Computed values

- La3TbAu2As4 (R-3m): DFT (r2SCAN) density 8.35 g/cm³, energy above competing phases 64 meV/atom, states at Fermi level 0.43 per eV per atom
- tetragonal Mg11Zn4TiS16(001) slab (I4/mmm, no. 139): DFT (r2SCAN) surface energy 0.50 J/m²
- monoclinic Mg3Os2O8(31-1) slab (C2/m, no. 12): DFT (r2SCAN) surface energy 1.02 J/m²
- YRu2 (P63/mmc): r2SCAN, from the Fermi surface mean plasma frequency 3.94 eV
- AlB2-type titanium diboride: DFT (r2SCAN) formation energy -1.12 eV per atom; vs lab value: formation enthalpy = -1.01 eV/atom (hexagonal)
- ThMo6Se8 (R-3): hybrid DFT (HSE06) calculated least direct gap 1.38 eV, calculated band gap with spin-orbit coupling 1.21 eV
- LiAg4Cd7In4Se15I (P1), (010) surface: DFT (r2SCAN) surface energy 0.35 J/m²
- rhombohedral Ti3Te2O12 (R-3, no. 148): hybrid DFT (HSE06) volume 16.5 Å³ per atom
- trigonal CuNi2CoTe8 (P-3m1, no. 164): r2SCAN+rVV10 magnetic moment 0.00 μB per atom
- HfCu2Si2 (I4/mmm): DFT (r2SCAN) shear modulus 71 GPa, Young's modulus 186 GPa
- hexagonal germanium(IV) oxide: hybrid DFT (HSE06) calculated least direct gap 5.53 eV, calculated band gap with spin-orbit coupling 5.46 eV; vs lab value: band gap = 6.6 eV (hexagonal, quartz type)
- tetragonal SrMgSn2O6 (P42/nmc, no. 137): DFT (r2SCAN) volume 12.2 Å³ per atom